Calculated properties

We ran DFT (r2SCAN) on CuFeSe₂ [P4̄m2] (temperature: 300) and found that its τ_4ph⁻¹/τ_tot⁻¹ for heat-carrying modes (r2SCAN-BTE, T = 300 K) is 23.9 % and its phonon mean free path at 50% cumulative lattice thermal conductivity at 300 K (BTE, r2SCAN) is 232.0 nm.
We ran DFT (r2SCAN) on VW₆O₁₂ [R3] (temperature: 300, grain: 50) and found that its τ_4ph⁻¹/τ_tot⁻¹ for heat-carrying modes (r2SCAN-BTE, T = 300 K) is 1.8 %, its phonon mean free path at 50% cumulative lattice thermal conductivity at 300 K (BTE, r2SCAN) is 170.7 nm and its ratio of polycrystalline to single-crystal lattice thermal conductivity for 50 nm grains at 300 K in r2SCAN is 25 %.
We ran DFT (r2SCAN) on BiNiO₃ [P2₁/c] (temperature: 300) and found that its τ_4ph⁻¹/τ_tot⁻¹ for heat-carrying modes (r2SCAN-BTE, T = 300 K) is 12.6 % and its phonon mean free path at 50% cumulative lattice thermal conductivity at 300 K (BTE, r2SCAN) is 26.0 nm.
We ran DFT (r2SCAN) on InCrS₃ [R3̄] (temperature: 300) and found that its τ_4ph⁻¹/τ_tot⁻¹ for heat-carrying modes (r2SCAN-BTE, T = 300 K) is 5.9 % and its phonon mean free path at 50% cumulative lattice thermal conductivity at 300 K (BTE, r2SCAN) is 93.8 nm.
We ran DFT (r2SCAN) on Mg₄B₆O₁₃ [I4̄3m] (temperature: 300) and found that its τ_4ph⁻¹/τ_tot⁻¹ for heat-carrying modes (r2SCAN-BTE, T = 300 K) is 3.4 % and its phonon mean free path at 50% cumulative lattice thermal conductivity at 300 K (BTE, r2SCAN) is 92.6 nm.
When VS [P6₃/mmc] (temperature: 300) is calculated with DFT (r2SCAN), the τ_4ph⁻¹/τ_tot⁻¹ for heat-carrying modes (r2SCAN-BTE, T = 300 K) is 5.0 % and the phonon mean free path at 50% cumulative lattice thermal conductivity at 300 K (BTE, r2SCAN) is 63.4 nm.
We ran DFT (r2SCAN) on GdRu₂Sb [Fm3̄m] (temperature: 300) and found that its τ_4ph⁻¹/τ_tot⁻¹ for heat-carrying modes (r2SCAN-BTE, T = 300 K) is 10.6 %, its phonon mean free path at 50% cumulative lattice thermal conductivity at 300 K (BTE, r2SCAN) is 19.9 nm and its lattice thermal conductivity enhancement on isotopic purification at 300 K (r2SCAN) is 8.3 %.
When Ca₅Pb₃Zr₈O₂₄ [Pmc2₁] (temperature: 300) is calculated with DFT (r2SCAN), the τ_4ph⁻¹/τ_tot⁻¹ for heat-carrying modes (r2SCAN-BTE, T = 300 K) is 22.3 % and the phonon mean free path at 50% cumulative lattice thermal conductivity at 300 K (BTE, r2SCAN) is 1.4 nm.
We ran DFT (r2SCAN) on GdLu₃O₆ [R3] (temperature: 300) and found that its τ_4ph⁻¹/τ_tot⁻¹ for heat-carrying modes (r2SCAN-BTE, T = 300 K) is 3.0 % and its phonon mean free path at 50% cumulative lattice thermal conductivity at 300 K (BTE, r2SCAN) is 114.1 nm.
We ran DFT (r2SCAN) on LiVS2 [R3m] (temperature: 300) and found that its τ_4ph⁻¹/τ_tot⁻¹ for heat-carrying modes (r2SCAN-BTE, T = 300 K) is 12.0 % and its phonon mean free path at 50% cumulative lattice thermal conductivity at 300 K (BTE, r2SCAN) is 19.9 nm.
We ran DFT (r2SCAN) on MnCN₂ [R3̄m] (temperature: 300) and found that its τ_4ph⁻¹/τ_tot⁻¹ for heat-carrying modes (r2SCAN-BTE, T = 300 K) is 20.6 % and its phonon mean free path at 50% cumulative lattice thermal conductivity at 300 K (BTE, r2SCAN) is 18.5 nm.